First-principles data

At the HSE06 level, Al3MnY3SiGe in P-6 (remark: doubtful: it includes the strain energy of another functional's geometry) shows a ΔH_f of -0.64 eV/atom.
According to PET-OMat-S (machine-learned potential), CaSn2Se3 in C2/m has a ΔH_f of -0.94 eV/atom.
At the r2SCAN+SOC level, CuHgSI in Pna21 (remark: doubtful: it includes the strain energy of another functional's geometry) shows a ΔH_f of -0.36 eV/atom.
According to PBEsol, Hg2Mg3STe3Se in Pm has a ΔH_f of -0.63 eV/atom.